Calculated properties

Within PBEsol, Sr$_2$PdPtPb$_6$ in Amm2, orthorhombic is found to have a mean density of states in a window of roughly ±0.2 eV centred on E$_F$ of 0.399 states/eV per atom.
Within r2SCAN, CrGa$_2$S$_4$ in P$\bar{3}$m1, trigonal ((0001) in-plane biaxial strain of +1.5%, no out-of-plane cell relaxation) is found to have a mean density of states in a window of roughly ±0.2 eV centred on E$_F$ of 0.514 states/eV per atom, a spin polarization near the Fermi level of 77.78 % and a largest atomic spin magnetic moment of 3.662 μ_B.